First-principles data

TiAlO3 (R-3), biaxial ε∥ = +0.5%, (0001) plane
functional: DFT-PBEsol
lowest ω_opt(Γ) (< 0 if imaginary): 56.78 1/cm